Calculated properties

Crystal  Space group  System  Method  Result
FeAl2  Fd-3m, #227  -  PBEsol+DMFT  maximum PM-phase persistent d-shell moment 0.319 Bohr magnetons; max. d-shell μ_inst 1.691 Bohr magnetons
L12-ordered Fe3Pt  -  Ru_Pt, 1 in 8  PBEsol+DMFT  maximum PM-phase persistent d-shell moment 2.260 Bohr magnetons; max. d-shell μ_inst 2.633 Bohr magnetons
CoNi3  Imm2  -  PBEsol+DMFT  maximum PM-phase persistent d-shell moment 1.124 Bohr magnetons; max. d-shell μ_inst 1.699 Bohr magnetons; quasiparticle mass enhancement factor m*/m_b 2.438
Fe2Ga3  P-3m1, #164  (0001) slab, 19.5 Å film  PBEsol+DMFT  maximum PM-phase persistent d-shell moment 1.848 Bohr magnetons; max. d-shell μ_inst 2.336 Bohr magnetons